With DFT-HSE06, we obtain for Cu2SnS2 (space group Pm, #6) a calculated VBM–CBM gap of 1.2 eV.
Calculations on CaRu(BO3)2 (space group R-3, #148) with r²SCAN shifted to the HSE06 gap yield an ordinary refractive index at 589 nm of 2.27 and a refractive index at 589 nm for light polarized along c of 2.01.